DFT results

Crystal, Space group, System, Functional, Remark, Result
ZrSSe, -, "sheet, on the lattice of SnSSe", DFT-PBE, doubtful, ionization energy 5.99 eV
Pb3Zr2TiO9, "Pm, no. 6", (010) plane strained biaxially by -1.6%, DFT-r2SCAN, -, "energy relative to the unstrained cell 5.748 meV/atom; mean in-plane stress, positive in tension -3.994 GPa"
LuTaO4 (lutetium tantalate), "Pnc2, no. 30", -, DFT-PBEsol, -, bulk modulus 133 GPa
YNiBi, "F-43m, no. 216", constrained to the YPtBi lattice, WC, -, net magnetic moment 0.00 μB/atom
ordered Hf0.5Zr0.5NCl, -, sheet, DFT (LDA), -, mean in-plane Young's modulus of the sheet 135.4 N/m
Ti4Ta2CN, P-3m1, -, DFT (LDA), -, calculated band gap 0.00 eV
BiFe7O12, Cm, -, PBE+U, -, net magnetic moment 0.25 μB/atom
FeMnVO6, "P42nm, no. 102", -, DFT-r2SCAN, -, net magnetic moment 0.22 μB/atom
LiBiO3, R-3c, -, DFT-PBEsol, -, mean electron effective mass 0.54 m_e
LiLaTi2O6, I-42m, at 1.5 GPa, RPBE, doubtful, hole mass (harmonic mean over directions) 2.325 m_e
ZnZr2, "I4/mmm, no. 139", -, DFT-r2SCAN, -, density of states within about 0.2 eV of the Fermi level 0.937 states/eV per atom; mean Fermi velocity 3.347 10⁵ m/s
CeNiSn, "P63/mmc, no. 194", at 1 GPa, DFT-r2SCAN, -, lattice constant a 4.442 Å; lattice constant c 7.631 Å; density 8.089 g/cm³; mean distance to the nearest neighbour 2.775 Å; shortest distance from Sn to its first shell of neighbours 2.564 Å; longest distance from Sn to its first shell of neighbours 2.564 Å
K2TaBiO6, "Fm-3m, no. 225", -, DFT-PBEsol, doubtful, hole mass (harmonic mean over directions) 1.396 m_e
Au4NCl, I-4m2, -, DFT (LDA), -, formation energy 0.48 eV/atom
As2AlB3N6, "P3m1, no. 156", at 2 GPa, r2SCAN+D3(BJ), -, volume 10.3 Å³/atom
AlBNAs, "Pmm2, no. 25", at 12 GPa, TPSS, -, calculated band gap 0.00 eV